DFT results

HfSiO4 in I41/amd, Si on Hf's site next to a vacancy of O, charge +1, spin 1/2, about Cs symmetry, nucleus: O with 1 Si at 1.59 Å and 1 Hf at 2.00 Å, 3.51 Å from the atom with the most spin, mean of 2 alike / HSE06 (remark: this charge is never the stable one) / isotropic ¹⁷O hyperfine coupling a -4.67 MHz / axial ¹⁷O hyperfine coupling b (A∥ = a + 2b) -1.57 MHz / quadrupole coupling eQVzz/h of ¹⁷O -3.34 MHz / field-gradient asymmetry η 0.25 / net spin on the atom (in its Voronoi cell) 0.017 electrons / net s spin on the atom (in its PAW sphere) 0.001 electrons
argutite (GeO₂), (As_Ge–Si_Ge) defect complex, charge 0, spin 1/2, about C2v symmetry, nucleus: O with 1 Si at 1.78 Å, 1 Ge at 1.93 Å and 1 As at 1.95 Å, 1.95 Å from the atom with the most spin, mean of 2 alike / PBEsol on HSE06 geometries (remark: this charge is never the stable one) / isotropic ¹⁷O hyperfine coupling a -71.9 MHz / axial ¹⁷O hyperfine coupling b (A∥ = a + 2b) -13.8 MHz / quadrupole coupling eQVzz/h of ¹⁷O 7.66 MHz / net spin on the atom (in its Voronoi cell) 0.087 electrons
β-Ga₂O₃, (C_O–Si_Ga) defect complex, charge 0, spin 1/2, on the Ga site with 4 O at a mean 1.84 Å and the O site with 3 Ga at a mean 1.87 Å, about C1 symmetry, nucleus: O with 3 Ga at 1.85 to 1.93 Å, 2.76 Å from the atom with the most spin / HSE06 / isotropic ¹⁷O hyperfine coupling a -27.0 MHz / axial ¹⁷O hyperfine coupling b (A∥ = a + 2b) -6.91 MHz / quadrupole coupling eQVzz/h of ¹⁷O 6.52 MHz / field-gradient asymmetry η 0.09 / net spin on the atom (in its Voronoi cell) 0.047 electrons / net s spin on the atom (in its PAW sphere) 0.003 electrons
α-Al₂O₃ in R-3c, no. 167, (Y_Al–Oᵢ) defect complex, charge +1, spin 1/2, about C1 symmetry, nucleus: O with 4 Al at 1.86 to 2.03 Å, 2.33 Å from the atom with the most spin / DD-PBE0 on HSE06 geometries / isotropic ¹⁷O hyperfine coupling a -23.2 MHz / axial ¹⁷O hyperfine coupling b (A∥ = a + 2b) -16.2 MHz / quadrupole coupling eQVzz/h of ¹⁷O 1.89 MHz / net spin on the atom (in its Voronoi cell) 0.090 electrons
A-type La₂O₃, Fe_La, charge +3, spin 2, about C1 symmetry, nucleus: O with 1 Fe at 1.71 Å and 3 La at 2.63 to 2.87 Å, 1.71 Å from the atom with the most spin / PBEsol on HSE06 geometries (remark: this charge is never the stable one; a lower, rearranged state exists; not a gapped ground state in this method) / isotropic ¹⁷O hyperfine coupling a -6.09 MHz / axial ¹⁷O hyperfine coupling b (A∥ = a + 2b) 6.52 MHz / quadrupole coupling eQVzz/h of ¹⁷O -4.59 MHz / net spin on the atom (in its Voronoi cell) 0.246 electrons
baddeleyite (ZrO₂), Bi_Zr, charge 0, spin 1/2, about C1 symmetry, nucleus: O with 3 Zr at 2.16 to 2.24 Å and 1 Bi at 2.27 Å, 2.27 Å from the atom with the most spin / HSE06 (remark: this charge is never the stable one) / isotropic ¹⁷O hyperfine coupling a -58.3 MHz / axial ¹⁷O hyperfine coupling b (A∥ = a + 2b) -23.0 MHz / quadrupole coupling eQVzz/h of ¹⁷O -2.54 MHz / field-gradient asymmetry η 0.23 / net spin on the atom (in its Voronoi cell) 0.138 electrons / net s spin on the atom (in its PAW sphere) 0.008 electrons
m-HfO₂, Pd_Hf, charge -3, spin 1/2, about C1 symmetry, nucleus: O with 3 Hf at 2.05 to 2.17 Å and 1 Pd at 2.12 Å, 2.12 Å from the atom with the most spin / HSE06 / isotropic ¹⁷O hyperfine coupling a -34.4 MHz / axial ¹⁷O hyperfine coupling b (A∥ = a + 2b) -5.89 MHz / quadrupole coupling eQVzz/h of ¹⁷O -0.87 MHz / field-gradient asymmetry η 0.37 / net spin on the atom (in its Voronoi cell) 0.035 electrons / net s spin on the atom (in its PAW sphere) 0.004 electrons
HfZrO₄ in Pc, no. 7, (Sr_Hf–v_O) defect complex, polar orthorhombic phase, Hf and Zr in alternate (001) planes, charge -1, spin 1/2, on the O site with 2 Hf and 1 Zr at a mean 2.11 Å, about C1 symmetry, nucleus: O with 2 Hf at 2.04 to 2.26 Å and 2 Zr at 2.15 to 2.27 Å, 5.48 Å from the atom with the most spin / PBEsol on HSE06 geometries / isotropic ¹⁷O hyperfine coupling a -9.22 MHz / axial ¹⁷O hyperfine coupling b (A∥ = a + 2b) -1.43 MHz / quadrupole coupling eQVzz/h of ¹⁷O -0.95 MHz / net spin on the atom (in its Voronoi cell) 0.010 electrons
rocksalt MgO, (N_O–v_O) defect complex, charge +2, spin 1/2, about C2 symmetry, nucleus: O with 6 Mg at 2.09 to 2.12 Å, 3.02 Å from the atom with the most spin, mean of 2 alike / HSE06 / isotropic ¹⁷O hyperfine coupling a -3.64 MHz / axial ¹⁷O hyperfine coupling b (A∥ = a + 2b) -3.31 MHz / quadrupole coupling eQVzz/h of ¹⁷O -0.27 MHz / field-gradient asymmetry η 0.35 / net spin on the atom (in its Voronoi cell) 0.017 electrons / net s spin on the atom (in its PAW sphere) 0.001 electrons
ZrSiO₄ in I4₁/amd, no. 141, F_O, charge 0, spin 1/2, about Cs symmetry, nucleus: O with 1 Si at 1.62 Å and 2 Zr at 2.12 to 2.19 Å, 2.12 Å from the atom with the most spin / PBEsol on HSE06 geometries (remark: this charge is never the stable one) / isotropic ¹⁷O hyperfine coupling a 3.85 MHz / axial ¹⁷O hyperfine coupling b (A∥ = a + 2b) -1.47 MHz / quadrupole coupling eQVzz/h of ¹⁷O -2.14 MHz / net spin on the atom (in its Voronoi cell) 0.027 electrons
zincblende GaAs, (Ga_As–O_As) defect complex, charge 0, spin 1/2, about C1 symmetry, nucleus: O with 3 Ga at 1.98 to 2.03 Å, part of the defect, 3.97 Å from the atom with the most spin / HSE06 / isotropic ¹⁷O hyperfine coupling a 3.19 MHz / axial ¹⁷O hyperfine coupling b (A∥ = a + 2b) 0.26 MHz / quadrupole coupling eQVzz/h of ¹⁷O 6.38 MHz / field-gradient asymmetry η 0.24 / net spin on the atom (in its Voronoi cell) -0.002 electrons / net p spin on the atom (in its PAW sphere) -0.001 electrons
cubic Y2O3 in Ia-3, Ca on Y's site, charge 0, spin 1/2, on the Y site with 6 O at a mean 2.28 Å, about C1 symmetry, nucleus: O with 4 Y at 2.25 to 2.33 Å, 2.84 Å from the atom with the most spin / DD-PBE0 on HSE06 geometries (remark: a lower, rearranged state exists) / isotropic ¹⁷O hyperfine coupling a -6.89 MHz / axial ¹⁷O hyperfine coupling b (A∥ = a + 2b) -9.35 MHz / net spin on the atom (in its Voronoi cell) 0.053 electrons
α-quartz SiO2 in P3221, Sn on Si's site next to interstitial Cu, charge 0, spin 1/2, about C1 symmetry, nucleus: O with 1 Si at 1.61 Å, 1 Cu at 1.97 Å and 1 Sn at 2.10 Å, 2.1 Å from the atom with the most spin / r2SCAN on HSE06 geometries (remark: this charge is never the stable one; in a test radical the isotropic part was over 25% off the all-electron value) / isotropic ¹⁷O hyperfine coupling a -17.1 MHz / axial ¹⁷O hyperfine coupling b (A∥ = a + 2b) -1.79 MHz
zincite (ZnO), (Ag_Zn–Si_Zn) defect complex, charge +2, spin 1/2, about C1 symmetry, nucleus: O with 3 Zn at 1.95 to 2.00 Å and 1 Ag at 2.13 Å, 2.13 Å from the atom with the most spin / DD-PBE0 on HSE06 geometries / isotropic ¹⁷O hyperfine coupling a -49.3 MHz / axial ¹⁷O hyperfine coupling b (A∥ = a + 2b) -40.2 MHz / quadrupole coupling eQVzz/h of ¹⁷O -4.29 MHz / net spin on the atom (in its Voronoi cell) 0.242 electrons